ML SnSe2 atop polar ML CuBiP2Se6, √3×√3 on 1×1 cells, rotated by 30°, the polar layer strained to fit by r2SCAN+rVV10 (remark: not checked against measurements) => biaxial strain of the CuBiP2Se6 layer 0.78 %, magnitude of the electrostatic potential step across a lone CuBiP2Se6 layer on this lattice 0.280 V, biaxial strain of the SnSe2 layer 0.00 %